Calculated properties

RPBE run on a regular Si-N bond near the interface of Si3N4 on Si(001), 0.5 Å into the Si from interface 1, total charge 0, reaction: among the atoms of Si-N + HF, a step that breaks F-H and forms Si-F and N-H (remark: one path at one site in one model; not checked against measurements) finished: ΔE = E_final − E_initial = -0.03 eV
r2SCAN+rVV10 run on NH2/H-terminated Si(100)-(2×1) (one of each per dimer, all NH2 on the same side of the dimer row), gain peak (mostly the rock of CH3 bonded to N) in the infrared difference spectrum (after less before, reacting groups only, field normal to the surface, 20 cm-1 line width) of the step N-H* + Hf(NEtMe)4 → N-Hf(NEtMe)3* + HNEtMe, computational cell 1.2 nm² in area (remark: not checked against measurements; the product may have lower forms) finished: integrated absorption intensity A gained per cell, as for one IR line of equal height = 8.9 km/mol